Within r2SCAN ΔSCF on r2SCAN+rVV10 geometries, an N atom (in C10H24MoN3; bonded to C and Mo; accepting an H bond from O; one of 2 alike) of the adsorbed product of the step O-H* + Mo(NtBu)2(NMe2)2 → O-Mo(NtBu)2(NMe2)* + HNMe2 on hydroxylated α-Al2O3(0001) (15.3 bridging OH/nm²) (surface coverage 0.73 nm⁻²) (remark: its lab check passed, but had no case like this; the product may have lower forms) is found to have a N 1s core-electron binding energy (CEBE) from the adsorbate-free substrate's vacuum level on a scale anchored to one measured line of 401.57 eV.